Simulation summary

Q: What does PBE+D3(BJ) give for InGa$_3$Se$_4$ (P1) (remark: doubtful: the cell and its end members may not have kept one structure)?
A: The alloy formation enthalpy from the C2/m parent compounds InSe and GaSe is 10.38 meV per atom.